Simulation summary

* InGaZnO<sub>4</sub> with an amorphous structure, Ga atom (bonded to 4 O; 3.71 Å from the defect) at an O vacancy holding two H (charge +2; as one H on metal and a hydroxyl; the missing O was bonded to 2 Ga and 1 Zn; nearest metals Ga at 1.8 Å, Ga at 1.9 Å, Zn at 2.5 Å, Zn at 3.9 Å and Ga at 3.9 Å): r²SCAN (remark: not checked against measurements; a learned potential made the glass; without the cell's charged background, about 0.2 eV higher per unit of positive charge; with the core hole its sign may differ) initial-state Ga 1s core-level shift (CLS) from the mean Ga binding energy in the defect-free film -0.07 eV, defect-induced initial-state shift in the Ga 1s binding energy of the same atom -0.27 eV